DFT results

At the PBEsol level, the band of the Si-O stretch of O bonded to Si and Zr (mixed with the Zr-O stretch of O bonded to Si and Zr; one mode per cell) at the reacting site after the step Zr-O-H* + HfCl4 → Zr-O-HfCl3* + HCl (earlier: ZrCl4 binds at O-H and loses Cl as HCl, then H2O replaces the grafted group's Cl with OH, releasing HCl (three times)) on α-cristobalite SiO2(101) surface with 4.9 single silanol groups per nm² (computational cell 1.6 nm² in area) (remark: not checked against measurements; the product may have lower forms; rough, from few k-points) shows an infrared intensity (per cell, summed over both in-plane directions) of 170 km/mol.